Calculated properties

Crystal  Space group  System  Theory  Remark  Result
Ga₂AlBSb₄  I4̄2m  -  DFT-HSE06  -  calculated smallest direct gap 1.278 eV
Ti₂Sn₃S₄Se₆  P3m1  cell parameters taken from Hf₂Sn₃S₄Se₆  r²SCAN+D3(BJ)  -  lowest optical phonon at the zone centre (negative if imaginary) -86.86 cm⁻¹
RbLiZnO₂  P3m1  -  DFT-PBEsol  -  formation energy -1.51 eV per atom
TiNb2AlC2  P3m1  -  PET-OMat-S (machine-learned potential)  -  volume 13.4 Å³ per atom
Ga₃AlAs₂Sb₂  Pmm2  biaxially strained by +1.6% in the (100) plane  MACE-MPA-0+D3(BJ) (machine-learned potential)  without LO-TO splitting  highest zone-center phonon frequency 321 cm⁻¹
BaSrAg₂Ga₆  Amm2  -  DFT-PBEsol  -  longitudinal speed of sound in a polycrystal 3.803 km/s; transverse speed of sound in a polycrystal 2.045 km/s; elastic Debye temperature 244.4 K
SrB₂SiO₆  R3̄  -  DFT-PBEsol  -  elastic constant C33 143.4 GPa; elastic constant C44 43.19 GPa; Poisson's ratio (Hill average) 0.290; longitudinal speed of sound in a polycrystal 7.721 km/s; transverse speed of sound in a polycrystal 4.200 km/s; elastic Debye temperature 644.4 K
LaYCuZn  P4mm  on the lattice of LaYAuZn  WC  -  density of states within about 0.2 eV of the Fermi level 0.999 states/eV per atom; mean Fermi velocity 2.932 10⁵ m/s
Zn₅S₄Te  P3m1  -  optB88-vdW  doubtful: it includes the strain energy of another functional's geometry  formation energy -0.80 eV per atom
CoGe₂  I4/mcm  -  vdW-DF3-opt2  -  density of states within about 0.4 eV of the Fermi level 0.481 states/eV per atom
PtPd2  P-3m1  +1% biaxial strain in the (0001) plane  DFT-r2SCAN  -  volume 15.1 Å³ per atom
LaInAlSn  Pmmm  -  PET-OMAD-S (machine-learned potential)  -  shear modulus (Hill average) 27.71 GPa; Young's modulus (Hill average) 72.71 GPa; Poisson's ratio (Hill average) 0.312; longitudinal speed of sound in a polycrystal 3.865 km/s; transverse speed of sound in a polycrystal 2.020 km/s; elastic Debye temperature 231.9 K
ZrTi₂SnS₈  P2/m  biaxially strained by -0.75% in the (001) plane  DFT (LDA)  -  density of states within about 0.4 eV of the Fermi level 0.179 states/eV per atom
CdO  Pm3̄m  -  vdW-DF3-opt2  -  density of states within about 0.2 eV of the Fermi level 0.329 states/eV per atom; mean Fermi velocity 1.532 10⁵ m/s; energy relative to the wurtzite structure 318.5 meV/atom
KSe₈  I4/mmm  -  mBEEF  -  calculated band gap 0.00 eV
Cs₂ScAlTe₄  C2  -  r²SCAN+D3(BJ)-ATM  without LO-TO splitting  highest zone-center phonon frequency 341 cm⁻¹